Computed values

Q: What does DFT-HSE06 give for the (20-1) surface of MgB2S4O16 (C2/c) (ending in 2 O over O, from the bulk band edges)?
A: The ionization potential (IP) is 10.99 eV.

Q: What does DFT-r2SCAN give for the (001) surface of La2O2(SO4) (C2/c) (ending in La over O, from the bulk band edges)?
A: The ionization potential (IP) is 5.26 eV.

Task: estimate the DFT-HSE06 result for Sr6FeC2N7(010) (P2_12_12, #18) (terminated by half a layer of N, with C, N, Sr, Sr, SrN, FeN, SrN, Sr, Sr, N, C, 2 N and C beneath, from the bulk band edges).
Answer: ionization potential (IP) 3.03 eV

Q: What does DFT-r2SCAN give for CdSbS2Br(100) (C2/m, #12) (Sb-terminated, with S beneath, from the bulk band edges)?
A: The ionization potential (IP) is 5.60 eV.